[r2SCAN] amorphous indium gallium oxide with an atomic In:Ga ratio of 1:5, O atom (bonded to 1 In and 2 Ga; 2.92 Å from the defect) at an O vacancy holding one H (charge -1; as H on metal; the missing O was bonded to 1 In and 2 Ga; nearest metals In at 1.9 Å, Ga at 2.0 Å, Ga at 2.8 Å, Ga at 3.5 Å and Ga at 3.6 Å) (remark: such values missed their lab check; a learned potential made the glass; it may ionize in a larger cell; metals trap two of the electrons, and in HSE06 such forms are almost never as stable as charge +1): quadrupole coupling C_Q of ¹⁷O = 4.91 MHz, field-gradient asymmetry η = 0.68
[r2SCAN] amorphous indium zinc oxide with an atomic In:Zn ratio of 5:1, O atom (bonded to 2 In and 2 Zn at 1.98 to 2.53 Å), non-defective cell, melt-quench realization 6 (remark: such values missed their lab check; a learned potential made the glass): quadrupole coupling C_Q of ¹⁷O = 2.42 MHz, field-gradient asymmetry η = 0.72
[r2SCAN] amorphous gallium zinc oxide with an atomic Ga:Zn ratio of 1:1, O atom (bonded to 1 Ga and 2 Zn; 3.86 Å from the defect) at interstitial H (charge +1; as a hydroxyl; nearest metals Zn at 2.3 Å, Zn at 2.3 Å, Ga at 2.4 Å, Zn at 2.5 Å and Ga at 3.0 Å) (remark: such values missed their lab check; a learned potential made the glass): quadrupole coupling C_Q of ¹⁷O = 3.80 MHz, field-gradient asymmetry η = 0.41
[LAK on r2SCAN geometries] amorphous InGaZnO4 quenched at 3 K/ps, O atom (bonded to 2 In and 1 Ga; 3.21 Å from the defect) at an O vacancy holding two H (charge +2; as one H on metal and a hydroxyl; the missing O was bonded to 2 In and 2 Zn; nearest metals In at 2.1 Å, In at 2.1 Å, Zn at 2.2 Å, Zn at 2.5 Å and Ga at 3.4 Å) (remark: such values missed their lab check; a learned potential made the glass): quadrupole coupling C_Q of ¹⁷O = 3.55 MHz
[r2SCAN] amorphous InGaZnO_x (In/Ga/Zn molar ratio 2/1/3), O atom (bonded to 3 In at 2.04 to 2.18 Å), non-defective cell, melt-quench realization 3 (remark: such values missed their lab check; a learned potential made the glass): quadrupole coupling C_Q of ¹⁷O = 5.09 MHz, field-gradient asymmetry η = 0.58
[HSE06 on r2SCAN geometries] amorphous InGaZnO_x (In/Ga/Zn molar ratio 1/4/1), O atom (bonded to 1 In and 2 Ga; 3.36 Å from the defect) at an O vacancy (charge +2; the missing O was bonded to 2 Ga and 1 Zn; nearest metals Ga at 1.9 Å, Zn at 2.1 Å, Ga at 2.6 Å, Ga at 3.4 Å and Ga at 3.4 Å) (remark: such values missed their lab check; a learned potential made the glass; includes a lasting rearrangement of the glass): quadrupole coupling C_Q of ¹⁷O = 4.88 MHz
[r2SCAN] amorphous indium zinc oxide with an atomic In:Zn ratio of 1:2, O atom (bonded to 3 Zn; 2.74 Å from the defect) at an O vacancy with two H 4.3 Å away (charge 0; as two H on metals; the missing O was bonded to 4 In; the metals nearest to the vacant site are In at 2.2 Å, In at 2.7 Å, In at 2.7 Å, In at 2.9 Å and Zn at 3.0 Å) (remark: such values missed their lab check; a learned potential made the glass; includes a lasting rearrangement of the glass): quadrupole coupling C_Q of ¹⁷O = 4.43 MHz, field-gradient asymmetry η = 0.04
[r2SCAN] amorphous indium zinc oxide with an atomic In:Zn ratio of 1:5, O atom (bonded to 1 In and 3 Zn; 1.94 Å from the defect) at interstitial H (charge -1; as a hydroxyl; nearest metals Zn at 2.4 Å, Zn at 2.5 Å, Zn at 2.7 Å, Zn at 2.8 Å and In at 2.8 Å) (remark: such values missed their lab check; a learned potential made the glass; it may ionize in a larger cell; metals trap two of the electrons, and in HSE06 such forms are almost never as stable as charge +1; includes a lasting rearrangement of the glass): quadrupole coupling C_Q of ¹⁷O = -1.65 MHz, field-gradient asymmetry η = 0.11